Within HSE06, rhombohedral Hg₄SSe₃ in R3m, No. 160 is found to have a theoretical band gap of 0.00 eV. Within r2SCAN, Zr6Al2GaC3 in C2/m (-3% biaxial strain in the (001) plane) is found to have a lowest optical phonon at the zone centre (negative if imaginary) of 94.87 cm⁻¹. orthorhombic Cu₂SiS₃ in Imm2, No. 44 was studied in optB88-vdW, where its volume equals 18.1 Å³/atom. Within r2SCAN+SOC, tetragonal CuAuZnPbSe₄ in I-4, No. 82 (remark: doubtful: it includes the strain energy of another functional's geometry) is found to have an energy of formation of -0.30 eV/atom. Within PBEsol, tetragonal BaFe₂C₂ in I4/mmm, No. 139 (biaxially strained by +3% in the (001) plane) is found to have a volume of 14.0 Å³/atom. Within OFR2, monoclinic Cu₁₀InSn in C2/m, No. 12 (biaxially strained by -0.8% in the (010) plane) is found to have a theoretical band gap of 0.00 eV. Within GW (G₀W₀@r2SCAN), cubic RhAsSe in P2₁3, No. 198 is found to have a theoretical band gap of 1.73 eV. Within HSE06, rhombohedral Mn₂Hg₂STe₃ in R3m, No. 160 is found to have a largest spin moment on one atom of 4.573 μB. Within PET-MAD-S 1.6 (machine-learned potential), TiRh5 in Cmmm (+2% uniaxial strain along [001], other dimensions held) is found to have a lowest optical phonon at the zone centre (negative if imaginary) of 120.4 cm⁻¹. Within PBEsol, orthorhombic Cs₂MgI₃Cl in Immm, No. 71 is found to have a shear modulus (Hill average) of 5.67 GPa, a Young's modulus (Hill average) of 15.17 GPa, a Poisson's ratio (Hill average) of 0.338, a longitudinal speed of sound in a polycrystal of 2.356 km/s and a transverse speed of sound in a polycrystal of 1.165 km/s. Within MS0, rhombohedral KIrS₂ in R3m, No. 160 (under uniaxial strain of -1.5% in the [0001] direction) is found to have an energy relative to the unstrained cell of 1.429 meV/atom and a uniaxial stress, positive in tension of -1.409 GPa. rhombohedral SnGeSeTe in R3m, No. 160 was studied in WC (remark: doubtful: it includes the strain energy of another functional's geometry), where its energy of formation equals -0.25 eV/atom.